DFT-PBE run on InGa2AlO6 (R3) finished: calculated band gap = 2.40 eV
r2SCAN0 run on GaCaLiAs2 (P3m1), -2.4% biaxial strain parallel to (0001) finished: calculated lowest direct bandgap = 1.443 eV